Calculated properties

r2SCAN on HSE06 geometries gives Si on C's site next to interstitial C in 4H-SiC (P63mc) (4H polytype, charge +1, spin 1/2, on the quasi-cubic site of C, about Cs symmetry, nucleus: Si with 3 C at 1.85 to 1.87 Å and 1 Si at 2.18 Å, 2.93 Å from the atom with the most spin, mean of 2 alike) (remark: this charge is never the stable one; the isotropic part lacks core polarization) an isotropic hyperfine constant a(²⁹Si) of -59.5 MHz and a silicon-29 dipolar hyperfine coupling constant (A∥ − A_iso)/2 of -6.20 MHz.
DD-PBE0 on HSE06 geometries predicts that Pt on Si's site next to Se on Si's site in diamond cubic Si (Fd-3m) (charge +1, spin 1/2, about C1 symmetry, nucleus: Si with 4 Si at 2.35 to 2.38 Å, 3.85 Å from the atom with the most spin) (remark: sensitive to the k-mesh; rough, as it's sensitive to the k-mesh; the isotropic part lacks core polarization) has an isotropic hyperfine constant a(²⁹Si) of -31.4 MHz and a silicon-29 dipolar hyperfine coupling constant (A∥ − A_iso)/2 of -4.25 MHz.